{"compound": "Ti4Ge7MoF32", "space_group": "Pm", "method": "r²SCAN+U+rVV10", "volume [Å³/atom]": 14.8}
{"compound": "CsSrMnCrN₄", "space_group": "Pbcm, no. 57", "method": "r2SCAN", "volume [Å³/atom]": 16.8}
{"compound": "Ni23Pt19", "space_group": "Cmmm", "system": "(001) surface, slab: large", "method": "r2SCAN", "adsorption energy of H2O by r2SCAN [eV]": -0.48}
{"compound": "Ba₉W₇O₂₇", "space_group": "R3̄m, no. 166", "method": "r2SCAN", "density [g/cm³]": 8.23, "energy above competing phases [meV/atom]": 46, "cohesive energy [eV/atom]": 6.31, "states at Fermi level [per eV per atom]": 0.19}
{"compound": "LiCuZnGeS₄", "space_group": "I4̄, no. 82", "method": "HSE06", "calculated least direct gap [eV]": 2.92, "calculated band gap with spin-orbit coupling [eV]": 2.91, "density [g/cm³]": 3.59, "energy above competing phases [meV/atom]": -2}
{"compound": "RbTaNb₂O₈", "space_group": "C2/c, no. 15", "method": "HSE06", "calculated least direct gap [eV]": 5.02}
{"compound": "NaAg₂AlF₆", "space_group": "P2₁/c, no. 14", "method": "r²SCAN+rVV10", "bulk modulus [GPa]": 72}
{"compound": "ZnInGaO₄", "space_group": "P2/m, no. 10", "method": "r²SCAN+rVV10", "bulk modulus [GPa]": 182}